* ordered Hg$_{0.5}$Zn$_{0.5}$Se (Pna2$_1$), temperature: 300: Boltzmann equation in PBEsol mean width of the phonons, as a share of their frequency, at 300 K by the Boltzmann equation in PBEsol 4.20 %, share of the lattice thermal conductivity that is tunnelling between modes at 300 K by the Boltzmann equation in PBEsol 7.00 %
* Tl2GaAlTe4 (I-42m), temperature: 300: Boltzmann equation in PBEsol mean width of the phonons, as a share of their frequency, at 300 K by the Boltzmann equation in PBEsol 8.12 %
* Heusler SnTiRu$_2$ (Fm-3m), temperature: 300: Boltzmann equation in PBEsol mean width of the phonons, as a share of their frequency, at 300 K by the Boltzmann equation in PBEsol 0.35 %, share of the lattice thermal conductivity that is tunnelling between modes at 300 K by the Boltzmann equation in PBEsol 0.84 %
* Mn$_3$Ag$_4$O$_8$ (P4$_1$2$_1$2), temperature: 300: Boltzmann equation in PBEsol mean width of the phonons, as a share of their frequency, at 300 K by the Boltzmann equation in PBEsol 4.05 %, share of the lattice thermal conductivity that is tunnelling between modes at 300 K by the Boltzmann equation in PBEsol 60.36 %
* LiNaKP$_7$ (Pbca), temperature: 300: Boltzmann equation in PBEsol mean width of the phonons, as a share of their frequency, at 300 K by the Boltzmann equation in PBEsol 12.41 %
* Sr2AuSb (Fm-3m), temperature: 300: Boltzmann equation in PBEsol mean width of the phonons, as a share of their frequency, at 300 K by the Boltzmann equation in PBEsol 8.82 %
* SnBaGeSbAs (P4$_2$), temperature: 300: Boltzmann equation in PBEsol mean width of the phonons, as a share of their frequency, at 300 K by the Boltzmann equation in PBEsol 4.10 %, share of the lattice thermal conductivity that is tunnelling between modes at 300 K by the Boltzmann equation in PBEsol 38.77 %